Calculated properties

Crystal; Symmetry; Functional; net magnetic moment μ [μ_B/atom]
orthorhombic Pd2Ni3Co5; Amm2, No. 38; GGA-PBEsol; 1.13
trigonal GaNiTlF6; P312, No. 149; GGA-PBEsol; 0.22